DFT results

## 4H-SiC, (As$_\text{Si}$–B$_\text{C}$) defect complex, 4H polytype, charge +1, spin 1/2, on the quasi-cubic site of C and the quasi-cubic site of Si, about C1 symmetry, nucleus: Si with 4 C at 1.88 to 1.90 Å, 4.75 Å from the atom with the most spin
DD-PBE0 on HSE06 geometries results
remark: probably depends on the cell's size; rough, as it's sensitive to the k-mesh; the isotropic part lacks core polarization
²⁹Si Fermi contact term: 9.46 MHz
anisotropic ²⁹Si hyperfine constant b (A∥ = a + 2b): -3.07 MHz

## diamond cubic Si, (Ga$_\text{Si}$–Cr$_\text{i}$) defect complex, charge +1, spin 2, about Cs symmetry, nucleus: Si with 3 Si at 2.35 to 2.38 Å, 1 Ga at 2.53 Å and 1 Cr at 2.66 Å, 2.66 Å from the atom with the most spin, mean of 2 alike
HSE06 results
remark: the isotropic part lacks core polarization
²⁹Si Fermi contact term: 8.19 MHz
anisotropic ²⁹Si hyperfine constant b (A∥ = a + 2b): 2.30 MHz